First-principles data

## NiPtCo$_{2}$Fe$_{2}$(10-10) slab (P-3m1, No. 164), 14.0 Å slab
WC results
magnetic moment per atom: 1.65 μ_B/atom

## CmAs (Fm-3m), (001) surface, 5.8 Å film
optB86b-vdW+SOC results
magnetic moment per atom: 3.30 μ_B/atom

## CeRbS$_{2}$ (R-3m, No. 166)
PBEsol results
magnetic moment per atom: 0.25 μ_B/atom

## K2NiF4-type potassium tetrafluorocobaltate(II), (001) face, 6.5 Å slab
HSE06 results
magnetic moment per atom: 0.43 μ_B/atom

## Ni$_{5}$Rh$_{4}$(100) slab (I4/mmm, No. 139), 15.5 Å slab
HSE06 results
magnetic moment per atom: 1.05 μ_B/atom

## V$_{3}$PO$_{7}$(11-20) slab (R3m, No. 160), 4.0 Å slab
PBEsol results
magnetic moment per atom: 0.55 μ_B/atom

## ReTl$_{2}$Br$_{6}$ (C2/m, No. 12)
vdW-DF2 results
remark: not the ground state
magnetic moment per atom: 0.33 μ_B/atom

## Cu$_{2}$NiRh(11-20) slab (R-3m, No. 166), 7.7 Å slab
HSE06 results
magnetic moment per atom: 0.32 μ_B/atom

## Cu$_{2}$Ni$_{3}$Ir (P-3m1, No. 164)
r2SCAN results
remark: doubtful
magnetic moment per atom: 0.47 μ_B/atom

## AlPtCoIr(110) slab (P4mm, No. 99), 7.8 Å slab
HISS results
magnetic moment per atom: 0.60 μ_B/atom

## Sn$_{2}$AgAuCo (P3m1, No. 156)
LDA results
magnetic moment per atom: 0.00 μ_B/atom

## monoclinic wolframite-type cupric tungstate
AM05 results
remark: not the ground state; doubtful: the smearing may have much effect on the result
magnetic moment per atom: 0.00 μ_B/atom

## Al$_{2}$CoIr(110) slab (P4/mmm, No. 123), 6.2 Å slab
PBEsol results
magnetic moment per atom: 0.00 μ_B/atom

## TlSmS$_{2}$(11-20) slab (R-3m, No. 166), 6.1 Å slab
PBEsol results
magnetic moment per atom: 1.32 μ_B/atom

## AlIrFeNb (F-43m, No. 216)
optPBE-vdW results
magnetic moment per atom: 0.24 μ_B/atom

## Co$_{2}$FeHf$_{6}$N$_{6}$ (Fmmm, No. 69)
PBEsol results
magnetic moment per atom: 0.08 μ_B/atom

## Fe$_{3}$MgC (Pm-3m, No. 221)
r2SCAN results
magnetic moment per atom: 1.40 μ_B/atom

## WMoCr, (100) film, about 9 Å thick (on the ordered crystal's own axes), with Mn for the outermost Cr
r2SCAN results
magnetic moment per atom: 0.30 μ_B/atom

## MnPdCaGe$_{2}$(100) slab (I-4m2, No. 119), 8.3 Å slab
PBEsol results
magnetic moment per atom: 0.63 μ_B/atom

## Pd$_{5}$Fe$_{3}$(110) slab (P4/mmm, No. 123), 7.6 Å slab
PBEsol results
magnetic moment per atom: 1.38 μ_B/atom

## AlCo$_{2}$Si (Fm-3m, No. 225)
LDA results
magnetic moment per atom: 0.22 μ_B/atom

## Ba2MnN4 (Fmmm)
HSE06 results
remark: doubtful
magnetic moment per atom: 0.22 μ_B/atom

## alpha-TeVO$_{4}$(001) slab (P2$_{1}$/c, No. 14), 18.1 Å slab
HSE12 results
magnetic moment per atom: 0.17 μ_B/atom

## uranium nitride chloride (P4/nmm, No. 129)
MS1 results
magnetic moment per atom: 0.67 μ_B/atom